DFT results

| Compound | Case | Method | Remark | Shift of the onset of the O K-edge absorption (relative to the same atom without the defect) [eV] | Shift of the centroid of the O K-edge absorption (relative to the same atom without the defect) [eV] |
|---|---|---|---|---|---|
| amorphous indium gallium oxide with an atomic In:Ga ratio of 2:1 | O atom (of a hydroxyl; neighbours Ga at 1.90 Å (which has 5 O), In at 2.08 Å (5 O); H at 0.987 Å; 0.99 Å from the defect) at interstitial H (charge +1; as a hydroxyl; nearest metals Ga at 2.5 Å, In at 2.7 Å, In at 2.8 Å, Ga at 3.1 Å and In at 3.1 Å) | r²SCAN with a full core hole | such values missed their lab check; a learned potential made the glass; includes a lasting rearrangement of the glass | 1.67 | 1.11 |